DFT results

At the LAK on r²SCAN geometries level, the 12 Zn atoms in non-crystalline Ga-Zn oxide of metal composition Ga:Zn = 5:1 (quenched sample no. 4, free of defects) (remark: such values missed their lab check; a learned potential made the glass) shows an avg. ⁶⁷Zn QCC magnitude (C_Q, all sites) of 24.0 MHz, a mean absolute value of C_Q (e²qQ/h) for ⁶⁷Zn in the 8 ZnO4 polyhedra of 25.0 MHz and a mean absolute value of C_Q (e²qQ/h) for ⁶⁷Zn in the 3 ZnO5 polyhedra of 12.6 MHz.
At the PBEsol level, a 3-atom Sb cluster on bare Si(100), with buckled dimers (p(2×2)) (lowest form found, unreacted with the surface) (remark: the same calculation in r2SCAN+rVV10 missed its lab check) shows an average energy per atom needed to remove all atoms of the cluster from the surface to vacuum as free atoms of 3.50 eV.
At the optB88-vdW//rev-vdW-DF2 level, CHC* → CH* + C* on Rh(100) (remark: the same calculation in rev-vdW-DF2 missed its lab check) shows an energy barrier for the surface reaction from the adsorbed initial state of 1.21 eV.
According to PBEsol on r²SCAN+rVV10 geometries, a short-circuited CoSi2(001)/Hf0.5Zr0.5O2(001)/CoSi2(001) capacitor with a ferroelectric Pca2_1 film and Si-terminated electrodes (8 cation planes thick, ordered alloy, fluorite-type CoSi2 strained to fit the film, abrupt single-domain model, polarization counted from cubic fluorite, with 1/2 F added for each outermost cation at its top interface, polarized toward the top interface) (remark: the same calculation in HSE06 missed its lab check; the electrode is strained by up to 5.1%) has an electron SBH at the interface on the tail side of the polarization vector of 1.27 eV, a Φ_n (P pointing toward the interface) of 1.28 eV, a p-type SBH (polarization away from the interface) of 2.75 eV and a hole Schottky barrier height with polarization pointing toward the interface of 2.74 eV.
At the vdW-DF2 level, trimethylchlorosilane (TMCS) adsorbed on clean Au(111) (undissociated, 0.86 molecules/nm²) (remark: the same calculation in r2SCAN+rVV10 missed its lab check; the real surface's reconstruction is left out) shows an adsorption energy (negative if bound) of -0.42 eV.
According to optB88-vdW//rev-vdW-DF2, the reaction SiH2I2* → SiHI2* + H* on Si-terminated TaSi2(10-12) precovered with 3.9 N(CH3)2 per nm² (1.53 nm² cell) (remark: the same calculation in rev-vdW-DF2 missed its lab check on clean surfaces' barriers; the surface itself rearranges; the layer rearranges into a higher form than its reference, and a lower one may exist; the barrier may be far too high, as the top wasn't joined to the reactant; no saddle, as the path falls straight to the products) has a maximum of the proposed path's energy profile (separately adsorbed products set to zero) of 0.84 eV.
At the transition-state theory with Eckart tunneling on ωB97M-V//ωB97X-D3(BJ) level, the protolytic elimination of HCl from MoO(CH3O)2Cl2 + CH3OH to form MoO(CH3O)3Cl in the gas phase (remark: this method missed its lab check on rates) shows a base-10 logarithm of the limiting high-pressure rate constant k_∞ in cm³ molecule⁻¹ s⁻¹ at 100 °C of -14.5, a base-10 logarithm of the limiting high-pressure rate constant k_∞ in cm³ molecule⁻¹ s⁻¹ at 200 °C of -14.5, a base-10 logarithm of the limiting high-pressure rate constant k_∞ in cm³ molecule⁻¹ s⁻¹ at 300 °C of -14.4 and a base-10 logarithm of the limiting high-pressure rate constant k_∞ in cm³ molecule⁻¹ s⁻¹ at 400 °C of -14.4.
According to RPBE//r²SCAN+rVV10, the reaction 1/2 N2(g) → N(surface) on initially bare Ru(10-10), after adsorbing 13.1 N per nm² (0.92 nm² cell) (remark: r2SCAN+rVV10 missed its lab check; a rebuilt layer, which a real surface needn't reach; r2SCAN+rVV10's magnetism here may be an artefact) has a mean differential reaction energy over the range from zero to this coverage of 0.14 eV and a ΔE_r averaged over the coverage interval starting at 8.7 nm⁻² and ending at this coverage of 0.73 eV.
At the r²SCAN with semicore states level, an O atom (bonded to 1 In, 1 Ga and 1 Zn at 1.84 to 2.05 Å) in a-InGaZnO (In:Ga:Zn = 1:2:1) (quenched sample no. 6, free of defects) (remark: such values missed their lab check; a learned potential made the glass) shows a nuclear quadrupole coupling constant C_Q of ¹⁷O of 5.32 MHz.
At the HSE06 level, C on N's site next to Li on Al's site in wurtzite AlN in P63mc (charge 0, spin 1/2, about Cs symmetry) (remark: this charge is never the stable one) shows a total spin population on the Al atoms of 0.15 electrons, a total spin population on the C atoms of 0.59 electrons, a total spin population on the Li atoms of 0.00 electrons and a total spin population on the N atoms of 0.26 electrons.
According to HSE06, the V_B–Si_B pair in h-BN in P63/mmc (at the measured lattice, charge -3, spin 1/2, about C1 symmetry, nucleus: N with 3 B at 1.44 to 1.47 Å, 3.27 Å from the atom with the most spin) has a local p-channel spin population (PAW-sphere projection) of 0.014 electrons.
At the r²SCAN level, an O atom (bonded to 1 In and 2 Zn; 2.76 Å from the defect) at interstitial H (charge -1; as H on metal; nearest metals In at 1.8 Å, In at 2.7 Å, Zn at 2.9 Å, In at 2.9 Å and Zn at 3.5 Å) in amorphous In-Zn oxide (In:Zn = 1:1) (remark: such values missed their lab check; a learned potential made the glass; the structure isn't a minimum in HSE06; usually not the lowest form at this charge) shows a nuclear quadrupole coupling constant C_Q of ¹⁷O of 3.82 MHz and an EFG asymmetry parameter η of 0.76.
According to r²SCAN+rVV10, the band of the symmetric C-H stretch of CH3 bonded to N (mixed with the C-H stretch of CH3 bonded to N; 6 modes per cell) at the reacting site after the step Hf-O-H* + Hf(NMe2)4 → Hf-O-Hf(NMe2)3* + HNMe2 (earlier: HfCl4 binds at O-H and loses Cl as HCl, then H2O replaces the grafted group's Cl with OH, releasing HCl (three times)) on hydroxylated α-cristobalite SiO2(101) (single silanols, 4.9 OH/nm²) (1.6 nm² per periodic cell) (remark: such values missed their lab check in r2SCAN+rVV10; the product may have lower forms) has a mean harmonic wavenumber weighted by IR intensity of 2936 cm-1, an anharmonic vibrational frequency in the Morse approximation of 2806 cm-1 and a harmonic wavenumber after deuteration (H → D) of 2110 cm-1.
According to PBEsol (partly with r²SCAN force constants) + T-matrix and Boltzmann transport, K on Zn's site in wurtzite ZnO (charge -1, no free-carrier scattering, 1e20 defects/cm³, averaged over directions) (remark: the same calculation in r2SCAN missed its lab check on dopants that give free carriers) has a κ_lat at 300 K with the defects modeled as pure mass disorder of 44.4 W/(m·K).
At the HSE06 level, a Ga dangling bond with three N back-bonds and added SH near the SiO2 interface on the polar faces of Al0.25Ga0.75N (cation-polar (0001) Al0.25Ga0.75N/SiO2 interface #1, site 0.6 Å into Al0.25Ga0.75N) (remark: one site in one model; a lower structure may be missing; the passivant also bonds to other atoms; the passivant doesn't stay bonded at the defect; the defect moves or rebonds away from this site; a nearby site is lower; a lower state of another sort isn't counted; its depth differs with its charge; this method missed its lab check) shows a thermodynamic charge transition level ε(+1/0) referenced to the Al0.25Ga0.75N valence band maximum of 1.36 eV.
At the HSE06 level, the Si_Hf–Mg_Hf pair in ordered Hf0.5Zr0.5O2 in Pc (polar orthorhombic phase, Hf and Zr in alternate (001) planes, charge -1, spin 1/2, about C1 symmetry, nucleus: Hf with 7 O at 2.04 to 2.20 Å, 2.04 Å from the atom with the most spin) (remark: this charge is never the stable one) shows an atomic spin population (Voronoi partitioning) of -0.017 electrons, an atomic s spin population ρ_s (PAW sphere) of -0.001 electrons, a local p-channel spin population (PAW-sphere projection) of -0.001 electrons and an integrated d spin density inside the atomic PAW sphere of -0.017 electrons.
At the RPBE on rescaled r²SCAN geometries level, a free-standing 0.66 nm thick (100) film of TaN in Fm-3m (3 atomic layers, 300 K, current along [001]) (remark: not checked against measurements) shows a width-normalised ballistic conductance for a chemical potential shift of -0.2 eV of 11.3 G₀/nm, a width-normalised ballistic conductance for a chemical potential shift of -0.1 eV of 13.1 G₀/nm, a width-normalised ballistic conductance for a chemical potential shift of +0.1 eV of 13.9 G₀/nm and a width-normalised ballistic conductance for a chemical potential shift of +0.2 eV of 13.0 G₀/nm.
According to ωB97M-V/SMD//B3LYP-D4, the attack of HF2⁻(aq) that breaks the Ti–O bond of Ti(OH)3-OSi(OH)3 (a cluster representing titanium silicate) (extra explicit waters: 3, etchant: 1 M, path: new group binds to the metal first) (remark: this method missed its lab check; the metal has fewer neighbors than in many solids, so may react far more easily than its film; the metal may hold too few waters; ωB97M-V's barriers on metals are below measured ones; forms with a further bridge, which can be much lower, were left out) has a gas-phase ΔE_el part of the activation Gibbs energy at 25 °C of 39.2 kJ/mol, a continuum solvation term of the activation Gibbs energy ΔG‡ at 25 °C of 3.1 kJ/mol, a ΔZPE term of the free-energy barrier ΔG‡ at 25 °C of -8.1 kJ/mol, a thermal enthalpy term ΔH‡_therm of the Gibbs energy of activation at 25 °C of -3.0 kJ/mol and an entropy correction (-TΔS) to the Gibbs activation energy at 25 °C of 3.4 kJ/mol.
At the DD-r²SCAN + one-dimensional multiphonon theory with HSE06 coupling level, the F_i–Li_Zn pair in InGaZnO4 in P2/m (cation-ordered cell, M = 3 μB at charge +1, M = 2 μB at charge 0, metastable structure in charge state 0) (remark: the same atoms are lower as another defect; from an extrapolated curve; other routes probably dominate; such values missed their lab check badly, and real capture can be far faster) shows a direct MPE electron capture cross section at 300 K (initial charge +1) of 2.1e-21 cm².
According to r²SCAN, a Zn atom (bonded to 4 O; 3.71 Å from the defect) at an O vacancy with one H 3.2 Å away (charge -1; as H on metal; the missing O was bonded to 4 Zn; the metals nearest to the vacant site are Zn at 1.5 Å, Zn at 1.6 Å, Zn at 2.0 Å, Zn at 2.7 Å and Zn at 3.2 Å) in non-crystalline In-Zn oxide of metal composition In:Zn = 1:3 (remark: not checked against measurements; a learned potential made the glass; it may ionize in a larger cell; metals trap two of the electrons, and in HSE06 such forms are almost never as stable as charge +1; without the cell's charged background, about 0.2 eV higher per unit of positive charge; with the core hole its sign may differ) has a ΔE_B(Zn 1s, initial state) with respect to the pristine-film Zn average of -0.34 eV and a Zn 1s binding energy shift without final-state effects, relative to the same atom in the absence of the defect of -0.04 eV.
According to r²SCAN, an O atom (bonded to 2 In and 1 Ga; 3.75 Å from the defect) at an O vacancy (charge +2; the missing O was bonded to 2 In and 2 Ga; nearest metals In at 2.0 Å, Ga at 2.3 Å, Ga at 2.4 Å, In at 2.5 Å and In at 3.5 Å) in non-crystalline In-Ga oxide of metal composition In:Ga = 1:2 (remark: such values missed their lab check; a learned potential made the glass) has a nuclear quadrupole coupling constant C_Q of ¹⁷O of 4.35 MHz and an EFG asymmetry parameter η of 0.64.
At the PBEsol on HSE06 geometries level, N_Ga in GaN (charge -2, spin 1, about C1 symmetry, nucleus: Ga with 4 N at 1.91 to 1.93 Å, 1.91 Å from the atom with the most spin) (remark: the state is in doubt; the ground state is unsure) shows a ⁶⁹Ga quadrupolar coupling constant C_Q of 24.5 MHz and an atomic spin population (Voronoi partitioning) of 0.061 electrons.
According to PBEsol on HSE06 geometries, the V_Y–F_O pair in cubic Y2O3 in Ia-3 (charge -1, spin 1/2, on the Y site with 6 O at a mean 2.28 Å, about C1 symmetry, nucleus: O with 4 Y at 2.27 to 2.37 Å, 2.76 Å from the atom with the most spin) (remark: this charge is never the stable one) has an isotropic part of the ¹⁷O hyperfine tensor of -4.57 MHz, an anisotropic part b of the ¹⁷O hyperfine interaction (A∥ = a_iso + 2b) of -12.7 MHz, an eQV_zz/h at the ¹⁷O nucleus of -0.95 MHz and an atomic spin population (Voronoi partitioning) of 0.082 electrons.
At the r²SCAN level, a free-standing 0.48 nm thick (110) film of HfN in Fm-3m (3 atomic layers thick, [1-10] transport direction, T = 300 K) (remark: not checked against measurements; magnetic here, unlike the bulk, perhaps spuriously) shows a ballistic-limit G/W of 5.48 G₀/nm, an area-specific ballistic conductance G_bal/A of 0.888 ×10¹⁵ S/m², a per-area ballistic conductance ratio (G/A)/(G/A)_bulk of 0.769, a bulk-normalized conductivity (CRTA, same τ as bulk) of 0.431 and a percentage of ballistic conductance carried by majority-spin electrons of 67 %.